Q: What does DFT-PBEsol give for a neutral zirconium-site vacancy (site 3 of 3) in HfZr3 [Pmm2] (32-atom cell, Hf-rich)?
A: The formation energy E_f is 2.25 eV.

Task: estimate the PBEsol+SOC result for CoSi (100) [Pnma] (10.6 Å film).
Answer: DOS within ~0.2 eV of EF 0.732 states/eV per atom, maximum spin magnetic moment on a single atom 0.777 μ_B and maximum absolute local orbital moment 0.030 μ_B

Task: estimate the MS2 result for V2Ru4GaSi [P42/mmc].
Answer: calculated band-gap energy 0.00 eV

Q: What does LAK give for the (11-20) surface of KNaGe2As2 [P3m1] (5.7 Å film) (remark: doubtful: it includes the strain energy of another functional's geometry)?
A: The E_surf is 0.37 J/m².